{"formula": "BTe", "sg": "R3m", "xc": "DD-r²SCANH", "calculated minimum direct band gap [eV]": 3.312}
{"formula": "MoSSe", "sg": "P3m1", "xc": "DFT-r2SCAN", "calculated minimum direct band gap [eV]": 1.173}